Computed values

tetragonal Mn2FeRh2CoAl2 [P-4m2] by PET-OMat-S (machine-learned potential) => elastic stiffness c44 117.3 GPa, νH 0.265, longitudinal sound velocity vl (polycrystalline) 5.874 km s⁻¹, shear sound speed (polycrystalline) 3.320 km s⁻¹, Debye temperature derived from elastic moduli 472.0 K
Ta2Rh2In [I4/mmm] by MACE-MPA-0 (machine-learned potential) => elastic stiffness c44 43.35 GPa, νH 0.348, longitudinal sound velocity vl (polycrystalline) 3.794 km s⁻¹, shear sound speed (polycrystalline) 1.831 km s⁻¹, Debye temperature derived from elastic moduli 237.3 K
rhombohedral KTlBa2Br6 [R3] by PET-OMAD-S (machine-learned potential) => elastic stiffness c44 3.94 GPa, νH 0.396, longitudinal sound velocity vl (polycrystalline) 2.168 km s⁻¹, shear sound speed (polycrystalline) 0.900 km s⁻¹, Debye temperature derived from elastic moduli 87.82 K
tetragonal AgCo2GaTe4 [I-42m] by SevenNet-0 (machine-learned potential) (remark: not the ground state) => elastic stiffness c44 18.25 GPa, νH 0.364, longitudinal sound velocity vl (polycrystalline) 3.388 km s⁻¹, shear sound speed (polycrystalline) 1.567 km s⁻¹, Debye temperature derived from elastic moduli 174.2 K
tetragonal AgNi2VS4 [P-42m] by MACE-MPA-0 (machine-learned potential) => elastic stiffness c44 6.30 GPa, νH 0.319, longitudinal sound velocity vl (polycrystalline) 3.322 km s⁻¹, shear sound speed (polycrystalline) 1.713 km s⁻¹, Debye temperature derived from elastic moduli 207.0 K
hexagonal Mn4GeC2As [P-6m2] by MACE-MPA-0 (machine-learned potential) => elastic stiffness c44 30.50 GPa, νH 0.241, longitudinal sound velocity vl (polycrystalline) 4.310 km s⁻¹, shear sound speed (polycrystalline) 2.517 km s⁻¹, Debye temperature derived from elastic moduli 370.5 K
LiNbRuGe [F-43m] by PBEsol => elastic stiffness c44 119.5 GPa, νH 0.301, longitudinal sound velocity vl (polycrystalline) 6.001 km s⁻¹, shear sound speed (polycrystalline) 3.204 km s⁻¹, Debye temperature derived from elastic moduli 443.7 K
hexagonal Co5Al [P-62m] by PET-OMat-S (machine-learned potential) => elastic stiffness c44 65.57 GPa, νH 0.315, longitudinal sound velocity vl (polycrystalline) 5.816 km s⁻¹, shear sound speed (polycrystalline) 3.021 km s⁻¹, Debye temperature derived from elastic moduli 450.3 K